Computed values

AlH(CH3)2 adsorbed on the CH3-precovered (6.6 nm⁻²), Al/Co-terminated CoAl(110) surface, 0.91 nm² cell by r2SCAN+rVV10//rev-vdW-DF2 (remark: the same calculation in rev-vdW-DF2 missed its lab check on clean surfaces; the layer rearranges into a higher form than its reference, and a lower one may exist; the slab's lower magnetic state isn't used) → adsorption energy (negative if bound) -2.14 eV
SiF4/Ta(110), clean surface, coverage 0.81 per nm², intact by r2SCAN+rVV10 (remark: at best metastable, as a reacted form is lower in r2SCAN+rVV10) → deformation energy of the surface 0.27 eV, deformation energy of the adsorbate 4.04 eV, interaction energy of the deformed adsorbate and surface -5.29 eV, nonlocal dispersion term of the adsorption energy -0.33 eV, zero-point energy change on adsorption -0.03 eV, highest harmonic wavenumber of the adsorbate 920 cm-1
Hf-for-N substitution at one site in the top plane of the N-terminated epsilon-TaN(10-11) surface, Hf relaxes off the site by r2SCAN+rVV10 on rescaled rev-vdW-DF2 geometries (remark: the same calculation in rev-vdW-DF2 missed its lab check on pure metals; reference state: metastable, as a structure with a displaced host atom lies over 1 eV lower) → segregation energy (from the like site 4.8 Å deep, negative if this site is favored) -8.22 eV
OsSi (space group #221), freestanding 1.46-nm-thick (110)-oriented thin film, 7 atomic layers, 300 K, current along [1-10] by r2SCAN meta-GGA (remark: not checked against measurements) → ballistic conductance per width (Fermi level shifted by -0.2 eV) 10.5 G₀/nm, ballistic conductance per width (Fermi level shifted by -0.1 eV) 9.02 G₀/nm, ballistic conductance per width (Fermi level shifted by +0.1 eV) 5.61 G₀/nm, ballistic conductance per width (Fermi level shifted by +0.2 eV) 5.36 G₀/nm
V_O + H near the interface of a-HfO2 on a-SiO2, 0.3 Å into the amorphous HfO2 from interface 1 by HSE06 hybrid DFT (remark: one site in one model; its depth differs with its charge; not checked against measurements) → binding energy (positive if bound) relative to a free H atom (charge -1 before and after) 3.39 eV, binding energy (positive if bound) relative to a free H atom (Fermi level at the CBM of amorphous HfO2) 2.84 eV
the aqueous cleavage of the Si-O bond of Si(OH)3-OSi(OSiH3)3 (a cluster model of SiO2) by acid hydrolysis with H3O⁺, 3 further explicit waters, etchant at 1 mol/L, associative path by r2SCAN-D4/SMD//B3LYP-D4 (remark: this method missed its lab check; the change with temperature is unreliable; probably too high, as the hydronium must stay beside the bond) → log10 of the Eyring rate per bond in s⁻¹ (80 °C, 1 mol/L of etchant) -1.3, log10 of the Eyring rate per bond in s⁻¹ (160 °C, 1 mol/L of etchant) -0.8
H-occupied O vacancy in amorphous In-Sn oxide with In:Sn = 1:1, charge -1, with H bonded to In at 1.86 Å, Sn at 1.91 Å, and 2.60 Å from the nearest O by r2SCAN meta-GGA (remark: a learned potential made the glass; this method's wavenumbers just missed their lab check) → highest harmonic wavenumber of H 1508 cm-1, Bader charge of H -0.44 e
N_O near the a-Al2O3/a-InGaZnO4 interface, 2.7 Å into the amorphous InGaZnO4 from interface 2, at a site bonded to 1 Ga + 2 In + 1 Zn by HSE06 hybrid DFT (remark: one site in one model; one charge is only metastable; the glass itself may hold the carrier; the defect moves or rebonds away from this site; a nearby site is lower; a lower state of another sort isn't counted; includes a wider rearrangement of the stack; not converged with the cell's size; an unsure charge correction; this method missed its lab check) → transition level above valence band of amorphous InGaZnO4 (+4/+3) 2.92 eV, transition level below conduction band of amorphous InGaZnO4 (+4/+3) -0.30 eV, transition level above valence band of amorphous Al2O3 (+4/+3) 2.82 eV, transition level below conduction band of amorphous Al2O3 (+4/+3) 2.62 eV
interstitial O near the a-HfO2/a-InGa3Zn2O8 interface, 2.5 Å into the amorphous HfO2 from interface 1, bonded to 2 Hf + 1 O at charge +2, bonded to 3 Hf + 1 Zn at charge -2 by HSE06 hybrid DFT (remark: one site in one model; a metastable level; includes a wider rearrangement of the stack; the defect moves or rebonds away from this site; this method missed its lab check) → transition level above valence band of amorphous InGa3Zn2O8 (-1/-2) 2.03 eV, transition level below conduction band of amorphous InGa3Zn2O8 (-1/-2) 0.83 eV, transition level above valence band of amorphous HfO2 (-1/-2) 1.49 eV, transition level below conduction band of amorphous HfO2 (-1/-2) 4.07 eV
the reaction Al(C2H5)3* + RuCl2(CO)3* → Al(C2H5)3Cl* + RuCl(CO)3* on Al/Ru-terminated RuAl(110) by r2SCAN+rVV10//rev-vdW-DF2 (remark: this method puts whole depositions too far uphill; a bond is so stretched that an adsorbate may be little more than its pieces; the slab's lower magnetic state isn't used) → reaction energy (each species adsorbed separately) 0.18 eV
bare Mo(110) slab, intact adsorbed SiMe3F, coverage 0.89 per nm² by r2SCAN on r2SCAN+rVV10 geometries (remark: at best metastable, as a reacted form is lower) → work function with the adsorbate 3.64 eV
wurtzite AlN alloyed with Mg and Hf at 8.33% and 8.33% of the cation sites, respectively, (0001) film at +2% biaxial strain, one quasi-random Al40Mg4Hf4N48 cell, uniform polarization reversal through the layered hexagonal structure by r2SCAN+rVV10 → mean travel of the anions relative to the cations 1.036 Å, effective charge of an anion over its travel -3.04 e
NbC (space group #225), Ir diffusing by the vacancy mechanism, on C's site, paired with a vacancy of C, rich limits set by the pure elements or spontaneous vacancies, ignoring other compounds by r2SCAN meta-GGA (remark: this method missed its lab check; diffusion in real samples may be far faster) → activation energy of diffusion with equilibrium vacancies (Nb-rich) 2.73 eV, activation energy of diffusion with equilibrium vacancies (C-rich) 2.80 eV
m-HfO2, Hf-site La neighboring Hf-site Zr (La_Hf–Zr_Hf), net spin 3 μB at charge +2 and 2 μB at charge +1 by HISS (remark: the host also self-traps holes; such values missed their lab check) → vertical photoionization energy (hole release from charge +2) 2.24 eV
arsenic vacancy near the HfO2/GaAs(110) interface, 0.9 Å into the GaAs from interface 1, the upper (110) face of GaAs against HfO2, at a site bonded to 3 Ga + 1 Hf by r2SCAN meta-GGA (remark: one site in one model; a metastable level in HSE06; includes a wider rearrangement of the stack; not converged with the cell's size; the same calculation in HSE06 missed its lab check) → transition level above valence band of GaAs (+1/0) 0.52 eV, transition level above valence band of GaAs (0/-1) 0.26 eV
hydroxylated α-Al2O3(0001), with 15.3 bridging OH per nm², band of the O-H stretch of hydrogen-bonded OH bonded to two Al (the lower in wavenumber of 2 such; one mode per cell) at the reacting site after the step O-SiMe3* + AlMe3 → O-AlMe2* + SiMe4 (earlier: SiMe3(NMe2) binds at O-H and loses NMe2 as HNMe2), 1.4 nm² cell by DFT (PBEsol) (remark: the product may have lower forms) → mean length of the stretching bonds 0.985 Å
rearranged form of amorphous Si3N4 with NH2 and NH, recoil ejection of N from the surface, kick along the outward normal to the N atom, which has 3 N-Si bonds to the surface and lies 2.80 Å below the highest atom, 1.16 nm² cell at 0 K by r2SCAN meta-GGA (remark: a learned potential made the glass) → mean length of its N-Si bonds to the surface (before the kick) 1.74 Å, Bader charge of the kicked N (before the kick) -2.30 e, mean Bader charge of the Si bonded to it (before the kick) 3.06 e
amorphous In-Ga-Zn oxide (In:Ga:Zn = 10:1:1), In atom (bonded to 6 O; 3.50 Å from the defect) at interstitial H (charge -1; as a hydroxyl; nearest metals Ga at 2.7 Å, Zn at 2.7 Å, In at 2.8 Å, In at 3.0 Å and In at 3.2 Å) by HSE06 on r2SCAN geometries (remark: such values missed their lab check, which had only other elements; a learned potential made the glass; it may ionize in a larger cell; metals trap two of the electrons, and in HSE06 such forms are almost never as stable as charge +1; includes a lasting rearrangement of the glass) → quadrupole coupling C_Q of ¹¹⁵In -222 MHz
polar o-ZrO2 with 6.25% of the cations replaced by Er and 1.56% of the O sites left vacant as compensation, clamped to the polar phase's (111) plane at -2% biaxial strain, in its own lowest orientation, one quasi-random Zr30Er2O63 cell by DFT (PBEsol) (remark: not checked against measurements) → shortest edge of the pseudocubic cell 5.041 Å, middle edge of the pseudocubic cell 5.070 Å, longest edge of the pseudocubic cell 5.216 Å
initially bare ZrN(100), after adsorbing 4.8 Br per nm², reaction HBr(g) → Br(surface) + 1/2 H2(g), 0.84 nm² cell by rev-vdW-DF2//r2SCAN+rVV10 (remark: not checked against measurements) → mean reaction energy (from zero up to this coverage) -2.16 eV
the reaction Si2H6* → 2 SiH3* on Rh(211) precovered with 5.6 Cl per nm², 1.07 nm² cell by harmonic transition-state theory on RPBE//rev-vdW-DF2 (remark: the path may rise further; any barrier to entering the layer is left out; only an estimate, as no saddle converged) → log10 of the reaction probability per collision from the gas (300 °C, if the layer doesn't block it) -10.4
wurtzite GaN (space group P63mc), Ca on Ga's site next to interstitial F, charge -1, C1 symmetry, local vibrational mode: the 5th highest of 9, mostly of atoms other than the defect's F, in a phonon gap by r2SCAN meta-GGA (remark: its lab check passed, but had no case like this) → harmonic wavenumber 490 cm-1, harmonic wavenumber (¹⁵N in place of ¹⁴N at an N 2.36 Å from the defect's F) 481 cm-1
zinc blende Al0.75Sc0.25N with As on 2.08% of the anion sites, stress-free, one quasi-random Al36Sc12N47As cell by HSE06 on r2SCAN+rVV10 geometries (remark: this method missed its lab check) → theoretical band gap (counting any defect levels) 3.15 eV
H diffusion along the coincidence interface of Cu(111) with N-terminated wurtzite AlN(000-1), matched at 13:9 surface cells, rotated by 13.9°, AlN strained by -2.2% and -2.2% by r2SCAN meta-GGA (remark: this method missed its lab check; an idealized interface; some host atoms leave their sites in the lowest form; the cell's two interfaces act on each other across the thin layer) → segregation energy from its most stable site in bulk Cu (negative if bound) -1.05 eV